1. ordered Zr0.5Ti0.5O2 (space group #13), +2% (010) biaxial strain: DFT (r2SCAN) (remark: doubtful) harmonic average of the effective mass of holes over crystal directions 1.871 m_e
2. Pt1 Rh1 (space group #123), +0.8% (110) biaxial strain: DFT (PBEsol) unit-cell parameter a 2.721 Å, lattice parameter c 3.873 Å, crystallographic density Dx 17.25 g/cm^3, average nearest-neighbor distance ⟨dNN⟩ 2.719 Å, distance from rhodium to the closest atom in its first coordination shell 2.719 Å, maximum first-shell Rh–neighbour separation r_max 2.742 Å
3. Hf1 N2 Ru1 (space group #164): PET-OMat-S (machine-learned potential) E_f -0.49 eV atom⁻¹
4. Ge1 Ir1 Ni3 Si3 (space group #6): optB86b-vdW calculated energy gap 0.00 eV
5. Ge2 N2 O1 (space group #36), -1% (100) biaxial strain: PET-MAD-S 1.6 (machine-learned potential) E_strained − E_unstrained 1.833 meV/atom, half-trace of the in-plane stress tensor (compression negative) -2.035 GPa
6. zinc-blende SiGe (space group F-43m), +2.4% biaxial strain in the (110) plane: GW (G0W0@PBE) calculated lowest direct bandgap 1.478 eV
7. Br3 Cl3 Ge2 Na2 (space group #115): DFT (PBEsol) mean atomic volume 29.1 A^3/atom
8. GeSiCSn (space group Pmm2), at 5 GPa: DFT (PBEsol) maximum first-shell Sn–neighbour separation r_max 2.219 Å, change in cell volume -4.944 %
9. Al2 As1 Ga2 Sb3 (space group #160), uniaxially strained by -2.25% along [0001]: DFT (PBEsol) harmonic average of the effective mass of holes over crystal directions 0.108 m_e, E_strained − E_unstrained 4.347 meV/atom, uniaxial stress (tension positive) -2.258 GPa
10. ordered Sn0.5Ge0.5O2 (space group #65): DFT (r2SCAN) harmonic average of the effective mass of holes over crystal directions 1.372 m_e
11. Al1 As2 Ga6 In1 Sb6 (space group #44), uniaxially strained by -1.6% along [010]: DFT (PBE) mean atomic volume 29.0 A^3/atom
12. Al2 La1 Lu1 O6 (space group #121), +2% (001) biaxial strain: DFT (PBEsol) mean atomic volume 10.7 A^3/atom
13. Hg2 Mg2 S3 Se1 (space group #160): DFT (PBE) electron effective mass m* 0.09 m_e
14. B2 Co3 Sc1 (space group #191), -1.5% (11-20) biaxial strain: DFT (PBE) strain along the (11-20) plane normal 1.074 %
15. Co1 Ir1 Ni1 Si6 (space group #107), pressure: 3 GPa: DFT (PBE) mean atomic volume 13.7 A^3/atom
16. In4AlN5 (space group C2/m), -2% biaxial strain in the (001) plane: GFN1-xTB (tight binding) mean atomic volume 13.2 A^3/atom